Computed values

crystal  space group  case  theory  remark  result
La2Zr2O5Te2  I4/mmm  -  r2SCAN+rVV10  -  formation energy from the elements -3.16 eV per atom
NiAlGa (26.7% Ga)  Pm-3m, no. 221  disordered solid solution  DFT-r2SCAN  -  mixing energy -1.5 meV per atom; alloy interaction parameter -0.015 eV per shared site; density 6.84 g/cc; relative volume deviation from Vegard's law -0.1 %
LuB2C2  P4/mbm  (001) surface, ending in B2C2 over Lu  DFT-r2SCAN  -  work function 5.45 eV
digallium pentatelluride  I4/m, no. 87  I_Te center, 8h position, fractional coordinates 0.19, 0.33, 0  r2SCAN+rVV10 with HSE06 band edges  further charges may be stable  transition level ε(+/0) measured down from the CBM 0.01 eV
Ca2CdPt2 (011)  Immm, no. 71  Cd termination above Pt and, on the other side, Pt termination above Ca  DFT-r2SCAN  -  surface energy averaged over both terminations 1.03 J/m^2; mean direction-averaged surface stress (tensile positive) 0.9 N/m
gallium fluoride  R-3c, no. 167  Ce_Ga center, under the most favorable growth conditions for the defect  r2SCAN with HSE06 band edges  -  defect formation energy at mid-gap 0.70 eV
orthorhombic carnegieite AlNaO4Si  -  Al_Si center, Wyck. 4a, frac. coords. 0.22 0.05 0.37  r2SCAN with HSE06 band edges  -  transition level ε(0/-) measured from the VBM 1.78 eV; transition level ε(0/-) measured down from the CBM 4.74 eV
Ag2AsO6V  P-1, no. 2  Ni_V center  DD-RSH-CAM  -  transition level ε(+/-) measured from the VBM 1.09 eV; transition level ε(+/-) measured down from the CBM 3.14 eV; transition level ε(-/3-) measured from the VBM 2.33 eV; transition level ε(-/3-) measured down from the CBM 1.90 eV